Relaxed structures from a DFT study of a free-standing 1.16 nm thick (110) film of Ta2Si (I4/mcm); 11 atomic layers, both faces Ta-terminated and cut 0.75 Å above the next Si layer

They can include metastable forms, forms that only their symmetry keeps from distorting, and reference structures, such as a clean host or a free molecule. Many lattices were held, and may come from another functional.

A film (6 Si and 10 Ta atoms), relaxed in PBEsol:
16
Lattice="5.0425 0 0 -2.5071 4.3751 0 0 0 25.2" pbc="T T F"
Ta 3.155 1.094 7.89
Si 0.634 1.094 8.089
Si 1.902 3.281 8.089
Ta -0.62 3.281 9.095
Ta 4.391 0.378 10.393
Ta 1.919 1.81 10.393
Ta -0.62 3.281 11.822
Si 0.634 1.094 12.6
Si 1.902 3.281 12.6
Ta 3.155 1.094 13.378
Ta 0.616 2.565 14.807
Ta -1.855 3.997 14.807
Ta 3.155 1.094 16.105
Si 0.634 1.094 17.111
Si 1.902 3.281 17.111
Ta -0.62 3.281 17.31

A film (6 Si and 10 Ta atoms), relaxed in r2SCAN:
16
Lattice="5.0425 0 0 -2.5071 4.3751 0 0 0 25.2" pbc="T T F"
Ta 3.155 1.094 7.846
Si 0.634 1.094 8.051
Si 1.902 3.281 8.051
Ta -0.62 3.281 9.066
Ta 4.396 0.374 10.372
Ta 1.914 1.813 10.372
Ta -0.62 3.281 11.809
Si 0.634 1.094 12.6
Si 1.902 3.281 12.6
Ta 3.155 1.094 13.391
Ta 0.622 2.562 14.828
Ta -1.861 4.001 14.828
Ta 3.155 1.094 16.134
Si 0.634 1.094 17.149
Si 1.902 3.281 17.149
Ta -0.62 3.281 17.354
